Simulation summary

With ωB97M-V/SMD//B3LYP-D4 with no outer waters, we obtain for the aqueous [ReO3Cl(H2O)2] complex (distorted octahedral, S = 0) a Wiberg bond order of the Re–Cl bond of 0.50, a smallest Re–O Wiberg index among the oxo groups of 1.50, a greatest Wiberg BO of any Re–oxo bond of 1.60 and a WBI for the Re–O_water bond of 0.22.